gas-phase oxidative addition of CH4 to RhH(PF3)3 to form RhH2(CH3)(PF3)3 / ωB97X-D3(BJ) / Hirshfeld charge of the rhodium atom in the product: 0.10 e
the gas-phase oxidative addition RhCl(CO) + H2S → RhH(SH)Cl(CO) / ωB97X-D3(BJ) / Hirshfeld charge of the rhodium atom in the product: 0.35 e